crystal  space group  functional  calculated band-gap energy [eV]
rhombohedral SnSc<sub>2</sub>MgO<sub>6</sub>  R3, #146  GW (G₀W₀@HSE06)  6.44